Q: What does rigid-ion Morse (force field) give for MgO6Zn5 (P3m1, No. 156) ((10-10)-plane biaxial strain: -1.5%)?
A: The ΔE vs. the undeformed cell is 2.385 meV atom⁻¹ and the ⟨σ∥⟩ (tension positive) is -2.142 GPa.

Q: What does PET-OMat-S (machine-learned potential) give for ordered GaP0.25As0.75 (R3m, No. 160) ((0001)-plane biaxial strain: +0.5%)?
A: The ΔE vs. the undeformed cell is 0.559 meV atom⁻¹ and the ⟨σ∥⟩ (tension positive) is 0.748 GPa.

Task: estimate the PBE+D3(BJ) result for 4H-gallium selenide ((0001)-plane biaxial strain: +1.2%).
Answer: ΔE vs. the undeformed cell 2.373 meV atom⁻¹ and ⟨σ∥⟩ (tension positive) 1.265 GPa

Q: What does GFN1-xTB (tight binding) give for In3AlP3As (P3m1) (+1.5% uniaxial strain along [0001])?
A: The ΔE vs. the undeformed cell is 1.791 meV atom⁻¹ and the applied uniaxial stress (σ > 0 for tension) is 1.514 GPa.

Task: estimate the rev-vdW-DF2 result for orthorhombic germanium monosulfide (Pnma, No. 62) (uniaxially strained by +2% along [001]).
Answer: ΔE vs. the undeformed cell 0.460 meV atom⁻¹ and applied uniaxial stress (σ > 0 for tension) 0.436 GPa

Q: What does PBEsol give for LuLaRu6Si4 (P6/mmm) (-3% biaxial strain in the (0001) plane) (remark: doubtful)?
A: The ΔE vs. the undeformed cell is 30.88 meV atom⁻¹.

Q: What does PBE+D3(BJ) give for Sn2GeSi (P-4m2) (+0.5% biaxial strain in the (001) plane)?
A: The ΔE vs. the undeformed cell is 0.347 meV atom⁻¹ and the ⟨σ∥⟩ (tension positive) is 0.410 GPa.

Q: What does r2SCAN give for Si2Tc2Th (I4/mmm, No. 139) (+1.6% (001) biaxial strain, out-of-plane dimension fixed) (remark: doubtful)?
A: The ΔE vs. the undeformed cell is 9.480 meV atom⁻¹.

Task: estimate the SevenNet-l3i5 (machine-learned potential) result for Hf3Mo3Sn2 (R32, No. 155) ((11-20)-plane biaxial strain: -2.4%).
Answer: ΔE vs. the undeformed cell 14.28 meV atom⁻¹ and ⟨σ∥⟩ (tension positive) -5.256 GPa

Q: What does PET-OMAD-S (machine-learned potential) give for AsCu3Se4 (I-42m, No. 121) ((100)-plane biaxial strain: -0.75%)?
A: The ΔE vs. the undeformed cell is 0.502 meV atom⁻¹ and the ⟨σ∥⟩ (tension positive) is -0.510 GPa.

Q: What does CHGNet 0.3.0 (machine-learned potential) give for InNi2Sb (Pmn2_1, No. 31) (uniaxially strained by -4.5% along [001])?
A: The ΔE vs. the undeformed cell is 2.608 meV atom⁻¹ and the applied uniaxial stress (σ > 0 for tension) is -1.228 GPa.

Task: estimate the PET-OMAD-S+D3(BJ) (machine-learned potential) result for Sc2Ga2Al3N7 (Cm) (-3.6% biaxial strain in the (001) plane, other dimensions held).
Answer: ΔE vs. the undeformed cell 48.49 meV atom⁻¹ and ⟨σ∥⟩ (tension positive) -25.40 GPa

Task: estimate the PET-MAD-S 1.6 (machine-learned potential) result for wurtzite AlN (P63mc) (-1.6% biaxial strain in the (10-10) plane).
Answer: ΔE vs. the undeformed cell 6.792 meV atom⁻¹ and ⟨σ∥⟩ (tension positive) -6.668 GPa

Task: estimate the PET-OMAD-S (machine-learned potential) result for ordered Hf0.25Ti1.75N (Imm2, No. 44) (+1.5% [010]/[001] shear strain).
Answer: ΔE vs. the undeformed cell -4.079 meV atom⁻¹ and shear stress -0.022 GPa

Q: What does LDA give for GeSi3 (R3m) (-1.5% biaxial strain in the (0001) plane)?
A: The ΔE vs. the undeformed cell is 6.344 meV atom⁻¹ and the ⟨σ∥⟩ (tension positive) is -3.454 GPa.

Q: What does LDA give for AlAs6In5 (P3m1, No. 156) ((0001)-plane biaxial strain: -0.75%)?
A: The ΔE vs. the undeformed cell is 1.246 meV atom⁻¹ and the ⟨σ∥⟩ (tension positive) is -0.983 GPa.

Task: estimate the PBE result for hafnium silicate (Cmmm, No. 65) ((100)-plane biaxial strain: +1.2%).
Answer: ΔE vs. the undeformed cell 4.180 meV atom⁻¹ and ⟨σ∥⟩ (tension positive) 5.620 GPa

Q: What does LDA give for Cl3KNa2 (Immm, No. 71) (+3% strain along the [100] axis, no transverse cell relaxation)?
A: The ΔE vs. the undeformed cell is 2.889 meV atom⁻¹ and the applied uniaxial stress (σ > 0 for tension) is 1.296 GPa.

Task: estimate the PET-MAD-S 1.6 (machine-learned potential) result for O9Ta2Zn4 (P-3c1, No. 165) (-1.5% (0001) biaxial strain, out-of-plane dimension fixed).
Answer: ΔE vs. the undeformed cell 6.973 meV atom⁻¹ and ⟨σ∥⟩ (tension positive) -7.097 GPa

Task: estimate the RPBE result for AlNTi3 (Pm-3m, No. 221) (+3% strain along the [110] axis, no transverse cell relaxation).
Answer: ΔE vs. the undeformed cell 7.199 meV atom⁻¹ and applied uniaxial stress (σ > 0 for tension) 5.149 GPa

Task: estimate the SevenNet-0+D3(BJ) (machine-learned potential) result for ordered WS0.5Se0.5Te (P3m1, No. 156) ((0001)-plane biaxial strain: -3%).
Answer: ΔE vs. the undeformed cell 18.93 meV atom⁻¹ and ⟨σ∥⟩ (tension positive) -4.913 GPa

Task: estimate the r2SCAN result for GeO6Si2 (C222, No. 21) ((001)-plane biaxial strain: -1.6%).
Answer: ΔE vs. the undeformed cell 2.894 meV atom⁻¹ and ⟨σ∥⟩ (tension positive) -1.993 GPa

Task: estimate the rigid-ion Morse (force field) result for Mg2O6SiTi (R3, No. 146) ((10-10)-plane biaxial strain: -0.8%).
Answer: ΔE vs. the undeformed cell 1.309 meV atom⁻¹ and ⟨σ∥⟩ (tension positive) -2.689 GPa

Task: estimate the Stillinger-Weber (force field) result for 8H-zinc sulfide ((10-10)-plane biaxial strain: -0.5%).
Answer: ΔE vs. the undeformed cell 0.309 meV atom⁻¹ and ⟨σ∥⟩ (tension positive) -0.515 GPa

Task: estimate the MACE-MPA-0 (machine-learned potential) result for ordered Ba0.5Sr0.5Zr0.5Ti0.5O3 (F-43m, No. 216) ((001)-plane biaxial strain: -2%).
Answer: ΔE vs. the undeformed cell 11.82 meV atom⁻¹ and ⟨σ∥⟩ (tension positive) -7.169 GPa

Q: What does PET-OMAD-S (machine-learned potential) give for chalcopyrite copper indium diselenide (I-42d, No. 122) (uniaxially strained by +2% along [001])?
A: The ΔE vs. the undeformed cell is 0.945 meV atom⁻¹ and the applied uniaxial stress (σ > 0 for tension) is 0.666 GPa.

Task: estimate the MACE-MPA-0 (machine-learned potential) result for ordered InP0.25As0.5Sb0.25 (Pm, No. 6) ((001)-plane biaxial strain: -0.75%).
Answer: ΔE vs. the undeformed cell 1.041 meV atom⁻¹ and ⟨σ∥⟩ (tension positive) -0.736 GPa

Q: What does PET-OMat-S (machine-learned potential) give for CrMoN2 (P3m1, No. 156) (uniaxially strained by -1% along [1-100])?
A: The ΔE vs. the undeformed cell is 0.081 meV atom⁻¹ and the applied uniaxial stress (σ > 0 for tension) is -4.005 GPa.

Q: What does r2SCAN give for θ-CuGa2 (+4.5% (001) biaxial strain, out-of-plane dimension fixed) (remark: doubtful)?
A: The ΔE vs. the undeformed cell is 30.06 meV atom⁻¹.

Q: What does PET-OMAD-S (machine-learned potential) give for ordered Mg0.5Zn0.5Te (P-4m2, No. 115) (+2.4% (110) biaxial strain, out-of-plane dimension fixed)?
A: The ΔE vs. the undeformed cell is 9.287 meV atom⁻¹ and the ⟨σ∥⟩ (tension positive) is 1.925 GPa.

Task: estimate the MACE-MPA-0 (machine-learned potential) result for L12 Fe3Ga ((001)-plane biaxial strain: +0.75%).
Answer: ΔE vs. the undeformed cell 0.290 meV atom⁻¹ and ⟨σ∥⟩ (tension positive) 0.485 GPa

Task: estimate the PET-OMat-S (machine-learned potential) result for SiGe11 (P3m1) (+0.75% uniaxial strain along [11-20]).
Answer: ΔE vs. the undeformed cell 0.387 meV atom⁻¹ and applied uniaxial stress (σ > 0 for tension) 0.745 GPa